First-principles data

Compound, Space group, Case, Functional, Remark, Top optical phonon [cm-1]
tetragonal NbSrNO2, "I4cm, no. 108", -, GGA-PBEsol, without LO-TO splitting, 903
rhombohedral intermetallic In3Ga2Bi5, "R3m, no. 160", on the lattice of In3Ga2Sb5, r²SCAN, without LO-TO splitting, 201
rhombohedral Ge2InSbSe5, "R3m, no. 160", -, r2SCAN+rVV10, "doubtful: differences from other cells or methods may come from unequal k-meshes, smearings or other settings; without LO-TO splitting", 225
tetragonal La2Cu2Sb2N, "I4/mmm, no. 139", -, PET-OMAD-S (machine-learned potential), without LO-TO splitting, 552